Simulation summary

compound & symmetry & case & method & result \\
\hline
ordered Mg$_{0.2}$Zn$_{0.8}$O & I$\bar{4}$ & bands: hse06, direction: fastest, kelvin: 600, field: 100, length: 50 & ensemble Monte Carlo (on r2SCAN's valleys corrected by HSE06) & electron peak velocity v$_{peak}$ at 600 K 2.21 10⁷ cm/s; electric field to reach 90% of the maximum electron drift velocity at 600 K 300 kV/cm; v$_{drift}$ (electrons, F = 100 kV/cm, T = 600 K) 0.78 10⁷ cm/s; ensemble-averaged electron energy at a field of 100 kV/cm and a lattice temperature of 600 K 0.095 eV; average electron velocity over the first 50 nm at 100 kV/cm and 600 K 0.74 10⁷ cm/s; Monte Carlo electron mobility along the field at 600 K 92 cm²/Vs \\
Zn$_3$(PO$_4$)$_2$ & P$\bar{1}$ & bands: hse06, direction: fastest, kelvin: 600, field: 100, length: 50 & ensemble Monte Carlo (on r2SCAN's valleys corrected by HSE06) & electron peak velocity v$_{peak}$ at 600 K 1.60 10⁷ cm/s; electric field to reach 90% of the maximum electron drift velocity at 600 K 810 kV/cm; electric field at peak electron drift velocity at 600 K 1100 kV/cm; relative decrease in electron velocity between the peak-velocity field and twice that field at 600 K 28 %; v$_{drift}$ (electrons, F = 100 kV/cm, T = 600 K) 0.19 10⁷ cm/s; ensemble-averaged electron energy at a field of 100 kV/cm and a lattice temperature of 600 K 0.083 eV \\